First-principles data

Sn4PtNiCa2 in No. 38 | DFT-r2SCAN (remark: metallic, and in good metals electrons carry most of the heat) | bulk over shear modulus: 2.29 | longitudinal sound speed: 3.79 km/s | transverse sound speed: 1.99 km/s | mean sound speed: 2.23 km/s | Debye temperature: 235 K | minimum lattice thermal conductivity: 0.54 W/(m K)
antiperovskite AlGd3C | DFT-r2SCAN (remark: metallic, and in good metals electrons carry most of the heat) | bulk over shear modulus: 1.29 | longitudinal sound speed: 4.66 km/s | transverse sound speed: 2.88 km/s | mean sound speed: 3.17 km/s | Debye temperature: 327 K | minimum lattice thermal conductivity: 0.69 W/(m K)